compound; symmetry; case; method; remark; result
Zn6Te5S; Cm; biaxial ε∥ = +1%, (001) plane; PET-MAD-S 1.6+D3(BJ) (machine-learned potential); -; "energy relative to the unstrained structure 1.646 meV per atom; half-trace of the in-plane stress tensor (compression negative) 0.991 GPa"
GaAl2P2As; P3m1; biaxial ε∥ = +2.25%, (0001) plane; GFN1-xTB (tight binding); -; "energy relative to the unstrained structure 9.126 meV per atom; half-trace of the in-plane stress tensor (compression negative) 2.925 GPa"
SnGe3S2Se2; R3m; -0.5% biaxial strain in the (0001) plane; PET-OMat-S (machine-learned potential); -; "energy relative to the unstrained structure 0.208 meV per atom; half-trace of the in-plane stress tensor (compression negative) -0.283 GPa"
Ta2ZnAl; Amm2; biaxial ε∥ = +2%, (001) plane; PET-MAD-S 1.6 (machine-learned potential); -; "energy relative to the unstrained structure 12.14 meV per atom; half-trace of the in-plane stress tensor (compression negative) 5.827 GPa"
BaTeSe2; P4mm; biaxial ε∥ = +1%, (001) plane; LAK; -; "energy relative to the unstrained structure 2.644 meV per atom; half-trace of the in-plane stress tensor (compression negative) 1.267 GPa"
BaSrCu2S2F2; P4mm; under +3.6% shear between [110] and [001]; BEEF-vdW; -; "energy relative to the unstrained structure 2.376 meV per atom; τ 1.132 GPa"
Sr6ZrO8; Fm-3m; uniaxial strain ε = +3% along [111]; rigid-ion Morse (force field); -; "energy relative to the unstrained structure 4.424 meV per atom; applied uniaxial stress (σ > 0 for tension) 2.718 GPa"
L12 NbRh3; -; biaxial ε∥ = -1.5%, (110) plane; PET-OMat-S (machine-learned potential); -; "energy relative to the unstrained structure 10.75 meV per atom; half-trace of the in-plane stress tensor (compression negative) -7.880 GPa"
ferroelectric LiNbO3; -; biaxial ε∥ = +1%, (11-20) plane; PET-OMat-S (machine-learned potential); -; "energy relative to the unstrained structure 1.346 meV per atom; half-trace of the in-plane stress tensor (compression negative) 1.971 GPa"
Ni4Sn5Ge3; P-43m; uniaxial strain ε = +2.4% along [001]; HISS; -; "energy relative to the unstrained structure 4.363 meV per atom; applied uniaxial stress (σ > 0 for tension) 3.237 GPa"
Ga2BAs3; I-4m2; +3% biaxial strain in (001), no Poisson relaxation; MS-PBEl; -; "energy relative to the unstrained structure 19.90 meV per atom; half-trace of the in-plane stress tensor (compression negative) 4.866 GPa"
GaAl2P3; I-4m2; +2% biaxial strain in (001), no Poisson relaxation; r2SCAN meta-GGA; -; "energy relative to the unstrained structure 9.783 meV per atom; half-trace of the in-plane stress tensor (compression negative) 3.765 GPa"
InAlP2; P-4m2; biaxial ε∥ = +1.5%, (110) plane; r2SCAN meta-GGA; -; "energy relative to the unstrained structure 3.550 meV per atom; half-trace of the in-plane stress tensor (compression negative) 1.642 GPa"
CsAuMgTe2; Cmme; biaxial ε∥ = +1.5%, (010) plane; r2SCAN meta-GGA; -; "energy relative to the unstrained structure 1.370 meV per atom; half-trace of the in-plane stress tensor (compression negative) 0.392 GPa"
K2TlAsCl6; R3; -0.8% biaxial strain in the (11-20) plane; MACE-MPA-0 (machine-learned potential); -; "energy relative to the unstrained structure 0.235 meV per atom; half-trace of the in-plane stress tensor (compression negative) -0.146 GPa"
Sn3PtS6Se2; P3m1; uniaxial strain ε = +2.4% along [11-20]; PET-OMat-S+D3(BJ) (machine-learned potential); -; "energy relative to the unstrained structure 4.167 meV per atom; applied uniaxial stress (σ > 0 for tension) 2.478 GPa"
YSeO3F; P2_1/m; uniaxial strain ∥ [100]: +1.5%, transverse dimensions constant; DFT (PBEsol); -; "energy relative to the unstrained structure 1.805 meV per atom; applied uniaxial stress (σ > 0 for tension) 2.276 GPa"
HgGa4P4Te; R3m; -3.6% biaxial strain in (0001), no Poisson relaxation; PET-OMat-S (machine-learned potential); -; "energy relative to the unstrained structure 29.75 meV per atom; half-trace of the in-plane stress tensor (compression negative) -6.155 GPa"
Cd3Hg3Se5Te; P3m1; biaxial ε∥ = -1%, (10-10) plane; PET-OMat-S (machine-learned potential); -; "energy relative to the unstrained structure 1.160 meV per atom; half-trace of the in-plane stress tensor (compression negative) -0.613 GPa"
Sr2GeO4; Ama2; biaxial ε∥ = -2%, (010) plane; r2SCAN meta-GGA; -; "energy relative to the unstrained structure 3.966 meV per atom; half-trace of the in-plane stress tensor (compression negative) -2.042 GPa"
K2HfTeO6; Fm-3m; uniaxial strain ε = -2.4% along [001]; r2SCAN-L; -; "energy relative to the unstrained structure 9.533 meV per atom; applied uniaxial stress (σ > 0 for tension) -9.775 GPa"
SrSb2SnO6; R3; uniaxial strain ε = +3% along [0001]; PET-OMAD-S+D3(BJ) (machine-learned potential); doubtful: it relaxed to a cell whose proportions differ from the given one's by over 8%; "energy relative to the unstrained structure 2.248 meV per atom; applied uniaxial stress (σ > 0 for tension) 1.454 GPa"
Sr2ZnO3; Pnma; biaxial ε∥ = +2%, (100) plane; rigid-ion Morse (force field); -; "energy relative to the unstrained structure 4.599 meV per atom; half-trace of the in-plane stress tensor (compression negative) 2.447 GPa"
PbF4; I4/mmm; +1.5% biaxial strain in (001), no Poisson relaxation; PET-OMat-S+D3(BJ) (machine-learned potential); -; "energy relative to the unstrained structure 4.299 meV per atom; half-trace of the in-plane stress tensor (compression negative) 2.863 GPa"
δ-GaSe; P63mc; +2% uniaxial strain along [11-20], other dimensions held; rVV10; -; "energy relative to the unstrained structure 2.648 meV per atom; applied uniaxial stress (σ > 0 for tension) 1.614 GPa"
Si; C2/m; uniaxial strain ε = -1% along [100]; DFT (PBEsol); -; "energy relative to the unstrained structure 0.764 meV per atom; applied uniaxial stress (σ > 0 for tension) -1.134 GPa"
AlInO2; I4mm; uniaxial strain ∥ [110]: +2%, transverse dimensions constant; DFT (PBEsol); -; "energy relative to the unstrained structure 5.180 meV per atom; applied uniaxial stress (σ > 0 for tension) 5.361 GPa"
ScAl3N4; P3m1; biaxial ε∥ = +0.5%, (0001) plane; vdW-DF2; -; "energy relative to the unstrained structure 0.590 meV per atom; half-trace of the in-plane stress tensor (compression negative) 1.700 GPa"
Cs2SeI4; I4/mmm; +2.4% biaxial strain in the (001) plane; r2SCAN meta-GGA; -; "energy relative to the unstrained structure 2.141 meV per atom; half-trace of the in-plane stress tensor (compression negative) 0.251 GPa"
In5N2PAs2; R3m; biaxial ε∥ = +1.6%, (0001) plane; PET-OMAD-S (machine-learned potential); -; "energy relative to the unstrained structure 4.497 meV per atom; half-trace of the in-plane stress tensor (compression negative) 1.986 GPa"
ZrIrZnIn; F-43m; +1% uniaxial strain along [110]; PET-OMat-S (machine-learned potential); -; "energy relative to the unstrained structure 0.253 meV per atom; applied uniaxial stress (σ > 0 for tension) 0.449 GPa"
AgCNS; R3m; +1.5% uniaxial strain along [1-100]; DFT-LDA; -; "energy relative to the unstrained structure 0.121 meV per atom; applied uniaxial stress (σ > 0 for tension) 0.172 GPa"